Computed values

* (101) face of α-cristobalite (SiO2) bearing 4.9 single silanols (≡Si–OH) per square nanometre, reaction O-H* + GeCl4 → O-GeCl3* + HCl (first ligand exchange), computational cell spanning 1.63 nm^2: RPBE//r2SCAN+rVV10 (remark: not checked against measurements) adsorption energy E_ads of the reactant (negative = exothermic) 0.27 eV, reaction energy from separated reactants to separated products 0.43 eV, E(adsorbed products before desorption) − E(separated reactants) 0.43 eV, desorption energy of the gas-phase product 0.00 eV
* Si(100)-(2×1), with one H on each dimer atom, reaction Si-H* + SiMe3(NEt2) → Si-SiMe3* + HNEt2 (ligand exchange on a hydrogen-ended surface), 1.18 nm² cell: HSE06-D3(BJ)//r2SCAN+rVV10 (remark: not checked against measurements) E_ads before reaction (negative = bound) -0.69 eV, reaction energy from separated reactants to separated products -0.20 eV, energy of reaction from isolated reactants to adsorbed products, before any product desorbs -0.59 eV, desorption energy of the gaseous product 0.38 eV
* (0001) surface of β-Si3N4 terminated by NH2 (6.0 nm⁻²) and NH (6.0 nm⁻²), etch step (*N)2(*NH)SiBr + H2O(g) → (*N)2SiBr(OH)···*NH2 (H2O adding across the Si-N back bond (to *NH)), lateral cell size: 1.50 nm²: HSE06-D3(BJ)//r2SCAN+rVV10 (remark: not checked against measurements) adsorption energy E_ads before reaction (negative = exothermic) -0.48 eV